Relaxed structures from a DFT study of RhH(CO)4 adsorbed on Rh(111) precovered with 9.9 H per nm²

They can include metastable forms and reference structures, such as a clean host or a free molecule. Learned potentials proposed many of the starting structures, and made any amorphous part.

A slab (C4H11O4Rh65), relaxed in rev-vdW-DF2 with the first 32 atoms held:
84
Lattice="10.7803 0 0 -5.3901 9.336 0 0 0 25" pbc="T T F"
Rh 0 1.556 6
Rh 2.695 1.556 6
Rh 5.39 1.556 6
Rh 8.085 1.556 6
Rh -1.347 3.89 6
Rh 1.347 3.89 6
Rh 4.043 3.89 6
Rh 6.738 3.89 6
Rh -2.695 6.224 6
Rh 0 6.224 6
Rh 2.695 6.224 6
Rh 5.39 6.224 6
Rh -4.043 8.558 6
Rh -1.348 8.558 6
Rh 1.348 8.558 6
Rh 4.043 8.558 6
Rh 1.347 0.778 8.2
Rh 4.043 0.778 8.2
Rh 6.738 0.778 8.2
Rh 9.433 0.778 8.2
Rh 0 3.112 8.2
Rh 2.695 3.112 8.2
Rh 5.39 3.112 8.2
Rh 8.085 3.112 8.2
Rh -1.347 5.446 8.2
Rh 1.347 5.446 8.2
Rh 4.043 5.446 8.2
Rh 6.738 5.446 8.2
Rh -2.695 7.78 8.2
Rh 0 7.78 8.2
Rh 2.695 7.78 8.2
Rh 5.39 7.78 8.2
Rh 1.341 2.326 10.336
Rh 5.394 0.002 10.355
Rh 8.087 0 10.367
Rh 10.773 0.002 10.365
Rh 4.043 2.337 10.36
Rh 6.75 2.341 10.367
Rh -1.346 2.352 10.39
Rh -2.673 4.663 10.395
Rh 0.002 4.672 10.407
Rh 2.692 4.682 10.367
Rh 5.392 4.673 10.36
Rh -1.34 6.999 10.365
Rh 1.347 7.002 10.384
Rh 4.021 6.993 10.402
Rh 6.737 6.997 10.372
Rh -2.702 9.331 10.364
Rh 1.402 3.814 12.489
Rh 4.042 3.901 12.531
Rh -1.349 8.575 12.547
Rh 0.013 1.574 12.567
Rh 2.691 1.57 12.568
Rh 5.38 1.569 12.589
Rh 8.092 1.575 12.577
Rh 6.734 3.916 12.589
Rh -2.679 6.235 12.569
Rh 5.372 6.213 12.572
Rh -0.046 6.318 12.629
Rh -4.057 8.56 12.606
Rh 1.327 8.572 12.559
Rh 4.034 8.561 12.588
Rh 2.689 6.165 12.833
Rh -1.256 3.928 12.877
H 8.035 3.114 13.536
H -2.714 7.794 13.545
H 1.356 0.768 13.566
H 4.042 0.815 13.556
H 6.724 0.796 13.552
H 9.442 0.805 13.551
H 5.384 3.12 13.557
H 6.76 5.442 13.563
H 5.372 7.776 13.57
H 2.677 7.872 13.561
H 1.679 3.409 14.103
C -0.102 6.738 14.633
C 2.911 5.766 14.728
Rh 0.836 4.978 14.771
C -0.977 3.885 14.855
O -0.505 7.585 15.342
O 3.677 5.836 15.611
O -1.548 3.432 15.774
C 1.001 4.85 16.665
O 1.091 4.793 17.806

A slab (C4H11O4Rh65), relaxed in rev-vdW-DF2 with the first 32 atoms held:
84
Lattice="10.7803 0 0 -5.3901 9.336 0 0 0 25" pbc="T T F"
Rh 0 1.556 6
Rh 2.695 1.556 6
Rh 5.39 1.556 6
Rh 8.085 1.556 6
Rh -1.347 3.89 6
Rh 1.347 3.89 6
Rh 4.043 3.89 6
Rh 6.738 3.89 6
Rh -2.695 6.224 6
Rh 0 6.224 6
Rh 2.695 6.224 6
Rh 5.39 6.224 6
Rh -4.043 8.558 6
Rh -1.348 8.558 6
Rh 1.348 8.558 6
Rh 4.043 8.558 6
Rh 1.347 0.778 8.2
Rh 4.043 0.778 8.2
Rh 6.738 0.778 8.2
Rh 9.433 0.778 8.2
Rh 0 3.112 8.2
Rh 2.695 3.112 8.2
Rh 5.39 3.112 8.2
Rh 8.085 3.112 8.2
Rh -1.347 5.446 8.2
Rh 1.347 5.446 8.2
Rh 4.043 5.446 8.2
Rh 6.738 5.446 8.2
Rh -2.695 7.78 8.2
Rh 0 7.78 8.2
Rh 2.695 7.78 8.2
Rh 5.39 7.78 8.2
Rh 9.429 2.337 10.344
Rh 4.038 7 10.343
Rh 5.387 0.004 10.364
Rh 1.359 2.338 10.356
Rh 6.734 2.343 10.364
Rh 4.049 2.357 10.39
Rh -0.008 4.677 10.358
Rh 2.71 4.666 10.391
Rh 5.393 4.671 10.408
Rh 8.075 4.679 10.395
Rh -4.037 6.996 10.377
Rh -1.371 6.993 10.407
Rh 1.346 6.995 10.364
Rh -5.389 9.333 10.354
Rh -2.692 9.331 10.364
Rh 2.687 9.331 10.364
Rh 8.105 1.557 12.542
Rh -1.331 3.859 12.53
Rh 5.341 6.306 12.507
Rh -0.011 1.589 12.553
Rh 2.688 1.578 12.569
Rh 5.399 1.572 12.565
Rh 6.793 3.803 12.65
Rh 1.323 3.892 12.555
Rh -0.002 6.211 12.596
Rh 2.705 6.237 12.565
Rh -4.075 8.574 12.566
Rh -1.358 8.572 12.579
Rh 1.331 8.555 12.598
Rh 4.051 8.556 12.57
Rh 4.102 3.942 12.897
Rh -2.76 6.202 12.957
H 6.734 0.749 13.534
H 1.325 0.812 13.541
H 4.046 0.817 13.547
H 9.466 0.779 13.544
H 2.607 3.077 13.524
H -1.238 5.362 13.576
H 1.363 5.434 13.553
H -0.022 7.772 13.571
H 2.692 7.801 13.561
H -2.697 7.947 13.567
H 5.158 6.713 14.126
C 7.034 3.436 14.641
Rh 6.004 5.156 14.805
C 4.13 4.074 14.864
C -2.961 6.168 14.955
O 7.547 2.657 15.356
O 3.486 3.742 15.784
O -2.311 6.545 15.854
C 5.797 5.383 16.69
O 5.688 5.512 17.823

A slab (C4H11O4Rh65), relaxed in rev-vdW-DF2 with the first 32 atoms held:
84
Lattice="10.7803 0 0 -5.3901 9.336 0 0 0 25" pbc="T T F"
Rh 0 1.556 6
Rh 2.695 1.556 6
Rh 5.39 1.556 6
Rh 8.085 1.556 6
Rh -1.347 3.89 6
Rh 1.347 3.89 6
Rh 4.043 3.89 6
Rh 6.738 3.89 6
Rh -2.695 6.224 6
Rh 0 6.224 6
Rh 2.695 6.224 6
Rh 5.39 6.224 6
Rh -4.043 8.558 6
Rh -1.348 8.558 6
Rh 1.348 8.558 6
Rh 4.043 8.558 6
Rh 1.347 0.778 8.2
Rh 4.043 0.778 8.2
Rh 6.738 0.778 8.2
Rh 9.433 0.778 8.2
Rh 0 3.112 8.2
Rh 2.695 3.112 8.2
Rh 5.39 3.112 8.2
Rh 8.085 3.112 8.2
Rh -1.347 5.446 8.2
Rh 1.347 5.446 8.2
Rh 4.043 5.446 8.2
Rh 6.738 5.446 8.2
Rh -2.695 7.78 8.2
Rh 0 7.78 8.2
Rh 2.695 7.78 8.2
Rh 5.39 7.78 8.2
Rh 4.04 6.999 10.347
Rh 5.387 0.002 10.363
Rh 1.35 2.336 10.359
Rh 4.044 2.347 10.37
Rh 6.735 2.344 10.367
Rh 9.428 2.34 10.356
Rh -0.004 4.673 10.37
Rh 2.7 4.665 10.376
Rh 5.381 4.664 10.421
Rh 8.073 4.678 10.402
Rh -1.368 6.991 10.396
Rh 1.344 6.996 10.363
Rh 6.741 6.991 10.384
Rh -5.39 9.334 10.357
Rh -2.695 9.334 10.369
Rh 2.689 9.333 10.367
Rh 8.087 1.557 12.55
Rh 5.337 6.293 12.517
Rh -0.008 1.562 12.586
Rh 2.693 1.588 12.562
Rh 5.386 1.569 12.557
Rh 6.774 3.814 12.645
Rh -1.358 3.874 12.56
Rh 1.36 3.89 12.57
Rh -0.01 6.225 12.594
Rh 2.697 6.229 12.561
Rh 4.046 8.55 12.568
Rh -4.074 8.572 12.566
Rh -1.362 8.566 12.581
Rh 1.329 8.553 12.596
Rh 4.053 3.903 12.766
Rh -2.76 6.21 12.917
H 6.721 0.746 13.532
H 4.039 0.795 13.54
H 1.355 5.444 13.547
H 1.331 0.801 13.55
H 9.457 0.762 13.552
H 0.006 3.092 13.557
H -1.258 5.382 13.575
H -0.025 7.775 13.577
H 2.688 7.795 13.555
H -2.701 7.935 13.568
H 5.094 6.684 14.141
C 3.542 3.619 14.52
C 6.976 3.457 14.672
Rh 6.093 5.228 14.806
C -2.965 6.167 14.968
O 7.434 2.616 15.355
O 3.186 3.407 15.601
O -2.267 6.558 15.827
C 5.618 5.282 16.641
O 5.345 5.307 17.756

A slab (C4H11O4Rh65), relaxed in rev-vdW-DF2 with the first 32 atoms held:
84
Lattice="10.7803 0 0 -5.3901 9.336 0 0 0 25" pbc="T T F"
Rh 0 1.556 6
Rh 2.695 1.556 6
Rh 5.39 1.556 6
Rh 8.085 1.556 6
Rh -1.347 3.89 6
Rh 1.347 3.89 6
Rh 4.043 3.89 6
Rh 6.738 3.89 6
Rh -2.695 6.224 6
Rh 0 6.224 6
Rh 2.695 6.224 6
Rh 5.39 6.224 6
Rh -4.043 8.558 6
Rh -1.348 8.558 6
Rh 1.348 8.558 6
Rh 4.043 8.558 6
Rh 1.347 0.778 8.2
Rh 4.043 0.778 8.2
Rh 6.738 0.778 8.2
Rh 9.433 0.778 8.2
Rh 0 3.112 8.2
Rh 2.695 3.112 8.2
Rh 5.39 3.112 8.2
Rh 8.085 3.112 8.2
Rh -1.347 5.446 8.2
Rh 1.347 5.446 8.2
Rh 4.043 5.446 8.2
Rh 6.738 5.446 8.2
Rh -2.695 7.78 8.2
Rh 0 7.78 8.2
Rh 2.695 7.78 8.2
Rh 5.39 7.78 8.2
Rh 2.692 0.003 10.364
Rh 5.389 0.009 10.385
Rh 8.081 -0.001 10.368
Rh 10.772 -0.001 10.37
Rh 1.343 2.333 10.361
Rh 4.047 2.337 10.373
Rh 6.733 2.341 10.392
Rh 9.426 2.333 10.369
Rh 0 4.672 10.361
Rh 2.7 4.665 10.372
Rh 5.381 4.66 10.374
Rh 8.079 4.666 10.372
Rh -1.356 7.003 10.365
Rh 1.343 7.003 10.367
Rh 4.04 7.001 10.367
Rh 6.729 6.995 10.367
Rh 2.689 1.563 12.538
Rh 1.325 3.892 12.538
Rh 0.011 1.554 12.594
Rh 5.314 1.568 12.648
Rh 8.064 1.578 12.642
Rh -1.391 3.899 12.642
Rh -2.746 6.227 12.575
Rh -0.033 6.236 12.597
Rh 2.688 6.226 12.554
Rh 5.377 6.194 12.552
Rh 4.03 8.547 12.597
Rh -4.048 8.55 12.609
Rh -1.374 8.584 12.577
Rh 1.323 8.572 12.588
Rh 3.972 3.916 12.673
Rh 6.707 3.914 12.664
H 1.311 5.475 13.519
H 6.727 0.741 13.563
H 9.449 0.744 13.563
H 1.351 0.785 13.567
H 0.025 3.106 13.554
H -1.36 5.478 13.577
H -2.719 7.787 13.578
H -0.02 7.802 13.566
H 2.696 7.774 13.559
H 5.38 7.768 13.559
C 8.154 3.091 14.035
H 4.885 1.617 14.305
C 3.496 3.893 14.567
Rh 5.397 3.223 14.94
O 8.182 3.05 15.232
O 2.658 4.108 15.368
C 5.952 4.882 15.711
O 6.266 5.845 16.247
C 5.148 2.314 16.604
O 5.008 1.772 17.604

A slab (C4H11O4Rh65), relaxed in rev-vdW-DF2 with the first 32 atoms held:
84
Lattice="10.7803 0 0 -5.3901 9.336 0 0 0 25" pbc="T T F"
Rh 0 1.556 6
Rh 2.695 1.556 6
Rh 5.39 1.556 6
Rh 8.085 1.556 6
Rh -1.347 3.89 6
Rh 1.347 3.89 6
Rh 4.043 3.89 6
Rh 6.738 3.89 6
Rh -2.695 6.224 6
Rh 0 6.224 6
Rh 2.695 6.224 6
Rh 5.39 6.224 6
Rh -4.043 8.558 6
Rh -1.348 8.558 6
Rh 1.348 8.558 6
Rh 4.043 8.558 6
Rh 1.347 0.778 8.2
Rh 4.043 0.778 8.2
Rh 6.738 0.778 8.2
Rh 9.433 0.778 8.2
Rh 0 3.112 8.2
Rh 2.695 3.112 8.2
Rh 5.39 3.112 8.2
Rh 8.085 3.112 8.2
Rh -1.347 5.446 8.2
Rh 1.347 5.446 8.2
Rh 4.043 5.446 8.2
Rh 6.738 5.446 8.2
Rh -2.695 7.78 8.2
Rh 0 7.78 8.2
Rh 2.695 7.78 8.2
Rh 5.39 7.78 8.2
Rh 2.694 0.006 10.362
Rh 5.401 0 10.375
Rh 8.081 0.007 10.41
Rh 10.765 0 10.373
Rh 1.338 2.336 10.367
Rh 4.051 2.334 10.365
Rh 6.747 2.328 10.373
Rh 9.421 2.33 10.37
Rh 0.002 4.67 10.367
Rh 2.693 4.67 10.359
Rh 5.384 4.67 10.367
Rh 8.084 4.667 10.353
Rh -1.344 7.002 10.354
Rh 1.351 7.021 10.387
Rh 4.036 7.023 10.391
Rh 6.731 7.004 10.354
Rh -4.046 8.554 12.542
Rh -1.363 8.557 12.544
Rh -0.026 1.559 12.557
Rh 2.685 1.575 12.591
Rh 5.393 1.561 12.565
Rh -1.376 3.887 12.559
Rh 1.331 3.9 12.607
Rh 4.035 3.897 12.599
Rh 6.744 3.889 12.558
Rh -2.703 6.226 12.589
Rh -0.025 6.24 12.562
Rh 2.684 6.212 12.569
Rh 5.399 6.235 12.562
Rh 8.076 1.61 12.68
Rh 4.131 8.55 12.749
Rh 1.241 8.557 12.741
H 1.368 0.811 13.523
H 4.008 0.811 13.527
H 5.393 3.111 13.55
H 2.684 7.666 13.546
H -2.703 7.753 13.549
H -0.018 3.108 13.55
H 2.687 3.12 13.582
H -1.371 5.46 13.556
H 1.325 5.467 13.564
H 4.054 5.461 13.559
H 6.751 5.46 13.56
C 8.072 1.949 14.647
C 0.702 8.703 14.688
C 4.671 8.71 14.693
Rh 2.686 9.278 14.924
O 8.071 2.852 15.402
O -0.19 8.449 15.406
O 5.565 8.461 15.41
C 2.677 9.277 16.815
O 2.671 9.299 17.964

A slab (C4H11O4Rh65), relaxed in rev-vdW-DF2 with the first 32 atoms held:
84
Lattice="10.7803 0 0 -5.3901 9.336 0 0 0 27.5" pbc="T T F"
Rh 0 1.556 6
Rh 2.695 1.556 6
Rh 5.39 1.556 6
Rh 8.085 1.556 6
Rh -1.347 3.89 6
Rh 1.347 3.89 6
Rh 4.043 3.89 6
Rh 6.738 3.89 6
Rh -2.695 6.224 6
Rh 0 6.224 6
Rh 2.695 6.224 6
Rh 5.39 6.224 6
Rh -4.043 8.558 6
Rh -1.348 8.558 6
Rh 1.348 8.558 6
Rh 4.043 8.558 6
Rh 1.347 0.778 8.2
Rh 4.043 0.778 8.2
Rh 6.738 0.778 8.2
Rh 9.433 0.778 8.2
Rh 0 3.112 8.2
Rh 2.695 3.112 8.2
Rh 5.39 3.112 8.2
Rh 8.085 3.112 8.2
Rh -1.347 5.446 8.2
Rh 1.347 5.446 8.2
Rh 4.043 5.446 8.2
Rh 6.738 5.446 8.2
Rh -2.695 7.78 8.2
Rh 0 7.78 8.2
Rh 2.695 7.78 8.2
Rh 5.39 7.78 8.2
Rh 2.694 0.004 10.349
Rh 8.083 4.668 10.35
Rh 5.395 0.002 10.366
Rh 10.772 0.002 10.37
Rh 1.346 2.337 10.369
Rh 4.043 2.339 10.37
Rh 6.737 2.33 10.367
Rh 9.43 2.331 10.371
Rh 0.005 4.67 10.367
Rh 2.694 4.671 10.377
Rh 5.382 4.67 10.369
Rh -1.343 7.004 10.36
Rh 1.352 7.003 10.377
Rh 4.036 7.004 10.379
Rh 6.729 7.003 10.361
Rh 2.694 9.332 10.377
Rh 2.687 1.516 12.541
Rh -1.4 3.92 12.546
Rh 6.767 3.913 12.545
Rh -2.704 6.218 12.52
Rh -4.01 8.566 12.539
Rh -1.398 8.574 12.542
Rh 0.006 1.551 12.57
Rh 5.366 1.556 12.577
Rh 8.074 1.593 12.584
Rh 1.324 3.888 12.596
Rh 4.048 3.887 12.604
Rh -0.062 6.224 12.581
Rh 2.685 6.23 12.603
Rh 5.431 6.218 12.576
Rh 1.317 8.572 12.605
Rh 4.053 8.567 12.611
H -0.035 3.116 13.529
H 2.68 3.084 13.54
H 1.318 5.444 13.549
H -0.07 7.791 13.547
H 5.435 7.782 13.549
H 6.713 0.804 13.568
H 9.439 0.799 13.562
H 5.389 3.117 13.551
H 4.06 5.451 13.559
H 2.691 7.787 13.563
O 7.395 4.336 15.779
C -2.323 4.571 16.151
O 1.395 7.226 16.171
O 0.982 2.483 16.287
C 0.657 6.378 16.402
C 0.387 3.431 16.525
Rh -0.637 5.047 16.992
H -1.468 6.37 17.341
C -0.654 4.799 18.921
O -0.701 4.71 20.063

A slab (H10Rh64), relaxed in rev-vdW-DF2 with the first 32 atoms held:
74
Lattice="10.7803 0 0 -5.3901 9.336 0 0 0 25" pbc="T T F"
Rh 0 1.556 6
Rh 2.695 1.556 6
Rh 5.39 1.556 6
Rh 8.085 1.556 6
Rh -1.347 3.89 6
Rh 1.347 3.89 6
Rh 4.043 3.89 6
Rh 6.738 3.89 6
Rh -2.695 6.224 6
Rh 0 6.224 6
Rh 2.695 6.224 6
Rh 5.39 6.224 6
Rh -4.043 8.558 6
Rh -1.348 8.558 6
Rh 1.348 8.558 6
Rh 4.043 8.558 6
Rh 1.347 0.778 8.2
Rh 4.043 0.778 8.2
Rh 6.738 0.778 8.2
Rh 9.433 0.778 8.2
Rh 0 3.112 8.2
Rh 2.695 3.112 8.2
Rh 5.39 3.112 8.2
Rh 8.085 3.112 8.2
Rh -1.347 5.446 8.2
Rh 1.347 5.446 8.2
Rh 4.043 5.446 8.2
Rh 6.738 5.446 8.2
Rh -2.695 7.78 8.2
Rh 0 7.78 8.2
Rh 2.695 7.78 8.2
Rh 5.39 7.78 8.2
Rh 2.698 4.669 10.35
Rh 5.39 0.005 10.37
Rh 8.086 0.003 10.376
Rh 1.345 2.325 10.36
Rh 4.044 2.33 10.369
Rh 6.738 2.334 10.376
Rh 9.427 2.329 10.369
Rh -0.006 4.668 10.353
Rh 5.393 4.67 10.37
Rh 8.079 4.668 10.37
Rh -4.046 7.008 10.378
Rh -1.355 7.008 10.362
Rh 1.348 7.01 10.361
Rh 4.047 7.008 10.368
Rh -2.701 9.334 10.377
Rh 5.389 9.332 10.377
Rh -1.311 3.917 12.545
Rh 1.336 3.908 12.514
Rh 3.986 3.923 12.545
Rh -0.001 6.211 12.518
Rh 2.672 6.192 12.541
Rh -0.002 1.601 12.574
Rh 2.67 1.604 12.573
Rh 5.364 1.561 12.596
Rh 8.087 1.57 12.602
Rh 6.726 3.911 12.601
Rh -2.657 6.216 12.575
Rh 5.353 6.217 12.576
Rh -1.326 8.531 12.571
Rh 1.313 8.529 12.575
Rh 4.026 8.548 12.611
Rh -4.047 8.564 12.62
H 4.027 0.778 13.54
H 6.709 0.77 13.549
H 5.347 3.139 13.54
H 8.1 3.145 13.547
H 1.335 0.825 13.565
H 9.43 0.803 13.562
H 6.738 5.456 13.55
H 2.654 7.743 13.552
H -2.663 7.761 13.563
H 5.369 7.771 13.576
